When N-site As in Si2CN4 (silicon carbodiimide nitride) [Aea2] (at the 8b Wyckoff position with 1 C nearest neighbours, average distance 1.21 Å) is calculated with HSE06 (remark: this charge state isn't settled), the d_min(As–C), q = +2 is 1.91 Å, the Δr(As) from the lattice site, q = +2 is 1.41 Å, the d_min(As–C), q = +1 is 1.82 Å, the Δr(As) from the lattice site, q = +1 is 1.17 Å, the d_min(As–C), q = 0 is 1.76 Å and the Δr(As) from the lattice site, q = 0 is 0.98 Å.